* Lu2O3(100)/BiOF(001) junction: r²SCAN+rVV10 with HSE06 band edges valence-band edge of the film above that of the substrate 0.255 eV, conduction-band edge of the film above that of the substrate 1.77 eV
* Rh7Ir5 (Cmmm): r2SCAN volume 13.9 Å3/atom
* ZnO(10-10)/YCrO3(110) junction: r²SCAN+rVV10 with HSE06 band edges valence-band edge of the film above that of the substrate -0.141 eV, conduction-band edge of the film above that of the substrate -2.05 eV
* La2Pd2O5(110) deposited on trigonal SiO2(10-10): r²SCAN+rVV10 shortest interfacial contact distance 1.63 angstrom
* MgNb2O6(100)/CaNb2O4(010) junction: r²SCAN+rVV10 with HSE06 band edges valence-band edge of the film above that of the substrate -4.66 eV, conduction-band edge of the film above that of the substrate -1.57 eV
* ZnSe(110) deposited on Si3Ge(110) [diamond structure (100)], coincidence cell 2: r²SCAN+rVV10 work of separation 0.822 J m⁻², shortest interfacial contact distance 2.29 angstrom, interface dipole (ID) 0.194 eV
* ZnSiAs2(110) deposited on CuGaSe2(110): r²SCAN+rVV10 work of separation 1.45 J m⁻², shortest interfacial contact distance 2.35 angstrom, interface dipole (ID) 0.0459 eV
* GaSb(001)/Os interface: r²SCAN with HSE06 band edges (remark: this method failed a lab check: a barrier's change between two contacts on one III–V crystal; this method failed a lab check: a barrier's change between two nitrides or other such compounds on Si or Ge) Schottky barrier height for electrons 0.390 eV, Schottky barrier height for holes 0.147 eV
* Au(111) deposited on La2SiO5(100): r²SCAN+rVV10 with HSE06 band edges Schottky barrier height for electrons 3.74 eV
* C2/m TaSb2(10-1) on Fm-3m Rb2S(111): r²SCAN+rVV10 with HSE06 band edges (remark: this method failed a lab check: a barrier's change between two metals on one substrate) Schottky barrier height for electrons 1.85 eV, Schottky barrier height for holes 1.11 eV
* Tb(0001) deposited on Mo(110): r²SCAN+rVV10 work of separation 3.53 J m⁻², shortest interfacial contact distance 2.77 angstrom, contact potential difference (CPD) -1.32 eV
* PaN(110) deposited on LaRh(001): r²SCAN+rVV10 work of separation 2.82 J m⁻², shortest interfacial contact distance 2.38 angstrom, contact potential difference (CPD) -0.255 eV
* Bi2Te2S on SnSe2: r²SCAN+rVV10 with HSE06 band edges (remark: this method failed a lab check: barrier for holes) valence-band edge of the bottom layer above that of the top layer -0.782 eV
* P-3m1 TiSe2(0001) on I222 Ag2BaSnSe4(001): r²SCAN+rVV10 shortest interfacial contact distance 3.08 angstrom, interface dipole (ID) 0.636 eV
* ScHf (P-6m2): r2SCAN calculated density 8.00 g/cc, energy relative to competing phases 39 meV per atom, cohesive energy 5.16 eV atom⁻¹, density of states at the Fermi energy 1.12 per eV per atom
* Ni3Sn4(001) deposited on InSb(110): r²SCAN+rVV10 shortest interfacial contact distance 2.48 angstrom, interface dipole (ID) 0.0323 eV
* Fm-3m LaP(100) on Fm-3m NiO(100): r²SCAN+rVV10 work of separation 0.961 J m⁻², shortest interfacial contact distance 2.72 angstrom, interface dipole (ID) -0.148 eV
* K3As(10-10) deposited on ZnGa2O4(111): r²SCAN+rVV10 work of separation 2.20 J m⁻², shortest interfacial contact distance 2.28 angstrom, interface dipole (ID) -0.624 eV
* a-HfO2 with a Sb3Au metal gate: r²SCAN with HSE06 band edges (remark: a learned potential made the glass; doubtful) Schottky barrier height for holes 3.34 eV
* NiAgBi2 (P-3m1): r2SCAN r2SCAN work of adhesion Wad to α-Al₂O₃(0001) 0.44 J m⁻², excess energy per unit area of the interface with (0001)-oriented sapphire at the r²SCAN level 2.08 J m⁻², W_adh/(2γ_film) on a sapphire(0001) substrate calculated with r²SCAN 0.35
* VRh3(110) deposited on trigonal La2O3(0001): r²SCAN+rVV10 shortest interfacial contact distance 1.83 angstrom, interface dipole (ID) 1.41 eV
* Co2MnGa(100) deposited on Pt2Si3(10-10), coincidence cell 2: r²SCAN+rVV10 work of separation 3.44 J m⁻², shortest interfacial contact distance 2.18 angstrom, contact potential difference (CPD) -0.584 eV
* interface of In0.25Ga0.75As0.625Sb0.375 with In0.4375Al0.5625As on InP(001): HSE06+SOC conduction-band edge of the second layer above that of the first layer 0.331 eV, valence-band edge of the first layer above that of the second layer 0.701 eV, calculated band gap Eg of the first layer 0.496 eV, calculated band gap Eg of the second layer 1.53 eV
* Sr3Si2As4 (C2/c): r²SCAN+rVV10 calculated density 4.27 g/cc, energy relative to competing phases -55 meV per atom, cohesive energy 4.09 eV atom⁻¹